Simulation summary

Formula; Space group; System; Method; Remark; Result
zinc-blende Ge0.5Si0.5; F-43m; Li(i), ordered model, charge +1, no free-carrier scattering, 1e20 defects/cm³; HSE06 (partly with r2SCAN force constants) + T-matrix and Boltzmann transport; "the same calculation in r2SCAN missed its lab check on dopants that give free carriers; the real, disordered material conducts heat much less well"; "mean defect scattering rate of 0.5 THz phonons 0.00068 ns⁻¹; mean defect scattering rate of 1 THz phonons 0.012 ns⁻¹; mean defect scattering rate of 1.5 THz phonons 0.076 ns⁻¹; mean defect scattering rate of 2 THz phonons 0.35 ns⁻¹; mean defect scattering rate of 3 THz phonons 9.9 ns⁻¹; mean defect scattering rate of 4 THz phonons 23 ns⁻¹"
rhombohedral GaInO4Zn; R3m; Co(Ga), ordered model, neutral, 2 unpaired electrons, 1e20 defects/cm³; r2SCAN + T-matrix and Boltzmann transport; "this method missed its lab check; leaves out scattering by the defect's spin or reorientation; the real, disordered material conducts heat much less well"; "mean defect scattering rate of 0.5 THz phonons 0.0019 ns⁻¹; mean defect scattering rate of 1 THz phonons 0.024 ns⁻¹; mean defect scattering rate of 1.5 THz phonons 0.12 ns⁻¹; mean defect scattering rate of 2 THz phonons 0.37 ns⁻¹; mean defect scattering rate of 3 THz phonons 15 ns⁻¹; mean defect scattering rate of 4 THz phonons 6.7 ns⁻¹"
BN; F-43m; interstitial O, charge -2, no free-carrier scattering, 1e20 defects/cm³; PBEsol (partly with r2SCAN force constants) + T-matrix and Boltzmann transport; "the same calculation in r2SCAN missed its lab check on dopants that give free carriers; the defect's scattering is probably a little low"; "mean defect scattering rate of 3 THz phonons 1.0 ns⁻¹; mean defect scattering rate of 4 THz phonons 3.4 ns⁻¹; mean defect scattering rate of 6 THz phonons 21 ns⁻¹; mean defect scattering rate of 8 THz phonons 120 ns⁻¹; mean defect scattering rate of 12 THz phonons 220 ns⁻¹; mean defect scattering rate of 16 THz phonons 230 ns⁻¹"
4H-CSi; -; O(C), 4H polytype, hexagonal (h) C site, neutral, O relaxed off the site, 1e20 defects/cm³; PBEsol (partly with r2SCAN force constants) + T-matrix and Boltzmann transport; "the same calculation in r2SCAN missed its lab check; from a small supercell, whose images affect the defect strongly"; "mean defect scattering rate of 2 THz phonons 1.1 ns⁻¹; mean defect scattering rate of 3 THz phonons 8.4 ns⁻¹; mean defect scattering rate of 4 THz phonons 74 ns⁻¹; mean defect scattering rate of 6 THz phonons 190 ns⁻¹; mean defect scattering rate of 8 THz phonons 100 ns⁻¹; mean defect scattering rate of 12 THz phonons 100 ns⁻¹"
cubic AsB; F-43m; N(As), neutral, 1e20 defects/cm³; r2SCAN + T-matrix and Boltzmann transport; this method missed its lab check; "mean defect scattering rate of 1.5 THz phonons 0.15 ns⁻¹; mean defect scattering rate of 2 THz phonons 0.45 ns⁻¹; mean defect scattering rate of 3 THz phonons 2.0 ns⁻¹; mean defect scattering rate of 4 THz phonons 8.1 ns⁻¹; mean defect scattering rate of 6 THz phonons 49 ns⁻¹; mean defect scattering rate of 8 THz phonons 72 ns⁻¹"
AsIn; -; Zn(In), charge -1, no free-carrier scattering, 1e20 defects/cm³; r2SCAN + T-matrix and Boltzmann transport; "this method missed its lab check on dopants that give free carriers; the defect's scattering is probably a little low; the change in the bonds probably reaches beyond the atoms calculated; the host's gap nearly or wholly closes in this functional"; "mean defect scattering rate of 0.5 THz phonons 0.021 ns⁻¹; mean defect scattering rate of 1 THz phonons 0.63 ns⁻¹; mean defect scattering rate of 1.5 THz phonons 11 ns⁻¹; mean defect scattering rate of 2 THz phonons 22 ns⁻¹"
zinc-blende AlP; -; Sn(P), charge -1, no free-carrier scattering, 1e20 defects/cm³; HSE06 (partly with r2SCAN force constants) + T-matrix and Boltzmann transport; "the same calculation in r2SCAN missed its lab check on dopants that give free carriers; the defect's scattering is probably a little low"; "mean defect scattering rate of 1 THz phonons 0.55 ns⁻¹; mean defect scattering rate of 1.5 THz phonons 5.3 ns⁻¹; mean defect scattering rate of 2 THz phonons 67 ns⁻¹; mean defect scattering rate of 3 THz phonons 110 ns⁻¹; mean defect scattering rate of 4 THz phonons 110 ns⁻¹; mean defect scattering rate of 6 THz phonons 100 ns⁻¹"
wurtzite GaN; P63mc; Be on Ga's site, charge -1, no free-carrier scattering, 1e20 defects/cm³; HSE06 (partly with r2SCAN force constants) + T-matrix and Boltzmann transport; "the same calculation in r2SCAN missed its lab check on dopants that give free carriers; the defect's scattering is probably a little low"; "mean defect scattering rate of 1 THz phonons 0.037 ns⁻¹; mean defect scattering rate of 1.5 THz phonons 0.18 ns⁻¹; mean defect scattering rate of 2 THz phonons 0.57 ns⁻¹; mean defect scattering rate of 3 THz phonons 2.7 ns⁻¹; mean defect scattering rate of 4 THz phonons 9.9 ns⁻¹; mean defect scattering rate of 6 THz phonons 53 ns⁻¹"
corundum-type Ga2O3; -; In(Ga), neutral, 1e20 defects/cm³; HSE06 (partly with r2SCAN force constants) + T-matrix and Boltzmann transport; the same calculation in r2SCAN missed its lab check; "mean defect scattering rate of 1.5 THz phonons 0.29 ns⁻¹; mean defect scattering rate of 2 THz phonons 1.1 ns⁻¹; mean defect scattering rate of 3 THz phonons 12 ns⁻¹; mean defect scattering rate of 4 THz phonons 43 ns⁻¹; mean defect scattering rate of 6 THz phonons 25 ns⁻¹; mean defect scattering rate of 8 THz phonons 48 ns⁻¹"
AlN; -; H(N), neutral, H relaxed off the site, like an interstitial beside a vacancy, 1e20 defects/cm³; HSE06 (partly with r2SCAN force constants) + T-matrix and Boltzmann transport; the same calculation in r2SCAN missed its lab check; "mean defect scattering rate of 2 THz phonons 1.9 ns⁻¹; mean defect scattering rate of 3 THz phonons 16 ns⁻¹; mean defect scattering rate of 4 THz phonons 110 ns⁻¹; mean defect scattering rate of 6 THz phonons 140 ns⁻¹; mean defect scattering rate of 8 THz phonons 100 ns⁻¹; mean defect scattering rate of 12 THz phonons 120 ns⁻¹"
corundum (Al2O3); -; Au(Al), charge +2, no free-carrier scattering, 1e20 defects/cm³; PBEsol (partly with r2SCAN force constants) + T-matrix and Boltzmann transport; "the same calculation in r2SCAN missed its lab check on dopants that give free carriers; the defect's scattering is probably a little low"; "mean defect scattering rate of 2 THz phonons 5.3 ns⁻¹; mean defect scattering rate of 3 THz phonons 52 ns⁻¹; mean defect scattering rate of 4 THz phonons 350 ns⁻¹; mean defect scattering rate of 6 THz phonons 180 ns⁻¹; mean defect scattering rate of 8 THz phonons 140 ns⁻¹; mean defect scattering rate of 12 THz phonons 150 ns⁻¹"
zinc-blende InP; F-43m; O on P's site, charge +1, no free-carrier scattering, 1e20 defects/cm³; PBEsol (partly with r2SCAN force constants) + T-matrix and Boltzmann transport; "the same calculation in r2SCAN missed its lab check on dopants that give free carriers; the defect's scattering is probably a little low; the change in the bonds probably reaches beyond the atoms calculated"; "mean defect scattering rate of 0.5 THz phonons 0.0053 ns⁻¹; mean defect scattering rate of 1 THz phonons 0.32 ns⁻¹; mean defect scattering rate of 1.5 THz phonons 5.7 ns⁻¹; mean defect scattering rate of 2 THz phonons 46 ns⁻¹; mean defect scattering rate of 3 THz phonons 10 ns⁻¹"
zinc-blende AlAs; F-43m; C on As's site, charge -1, no free-carrier scattering, 1e20 defects/cm³; PBEsol (partly with r2SCAN force constants) + T-matrix and Boltzmann transport; "the same calculation in r2SCAN missed its lab check on dopants that give free carriers; the defect's scattering is probably a little low"; "mean defect scattering rate of 0.5 THz phonons 0.019 ns⁻¹; mean defect scattering rate of 1 THz phonons 0.37 ns⁻¹; mean defect scattering rate of 1.5 THz phonons 2.5 ns⁻¹; mean defect scattering rate of 2 THz phonons 12 ns⁻¹; mean defect scattering rate of 3 THz phonons 100 ns⁻¹; mean defect scattering rate of 4 THz phonons 140 ns⁻¹"
Si; -; Zn(i), neutral, 1e20 defects/cm³; PBEsol (partly with r2SCAN force constants) + T-matrix and Boltzmann transport; "the same calculation in r2SCAN missed its lab check; from a small supercell, whose images affect the defect strongly"; "mean defect scattering rate of 1 THz phonons 0.30 ns⁻¹; mean defect scattering rate of 1.5 THz phonons 2.6 ns⁻¹; mean defect scattering rate of 2 THz phonons 25 ns⁻¹; mean defect scattering rate of 3 THz phonons 120 ns⁻¹; mean defect scattering rate of 4 THz phonons 82 ns⁻¹; mean defect scattering rate of 6 THz phonons 100 ns⁻¹"
diamond (C); -; F(C), charge -1, 2 unpaired electrons, no free-carrier scattering, 1e20 defects/cm³; r2SCAN + T-matrix and Boltzmann transport; "this method missed its lab check on dopants that give free carriers; leaves out scattering by the defect's spin or reorientation"; "mean defect scattering rate of 4 THz phonons 0.73 ns⁻¹; mean defect scattering rate of 6 THz phonons 17 ns⁻¹; mean defect scattering rate of 8 THz phonons 67 ns⁻¹; mean defect scattering rate of 12 THz phonons 150 ns⁻¹; mean defect scattering rate of 16 THz phonons 130 ns⁻¹; mean defect scattering rate of 24 THz phonons 120 ns⁻¹"
beta-N4Si3; P6_3/m; Ge(Si), charge -2, Ge relaxed off the site, like an interstitial beside a vacancy, no free-carrier scattering, 1e20 defects/cm³; PBEsol (partly with r2SCAN force constants) + T-matrix and Boltzmann transport; "the same calculation in r2SCAN missed its lab check on dopants that give free carriers; the defect's scattering is probably a little low; this method makes the pure crystal's conductivity far too high"; "mean defect scattering rate of 2 THz phonons 1.6 ns⁻¹; mean defect scattering rate of 3 THz phonons 17 ns⁻¹; mean defect scattering rate of 4 THz phonons 230 ns⁻¹; mean defect scattering rate of 6 THz phonons 150 ns⁻¹; mean defect scattering rate of 8 THz phonons 190 ns⁻¹; mean defect scattering rate of 12 THz phonons 150 ns⁻¹"